## Bi4SOSe2Cl4 (Cm), +1.5% uniaxial strain along [001]
r2SCAN+D3(BJ) results
longest Bi bond length in the first coordination shell: 3.139 angstrom
average transverse strain: -0.415 %

## Ca3CdO4 (Pmmm)
DFT (PBEsol) results
formation energy: -2.56 eV/atom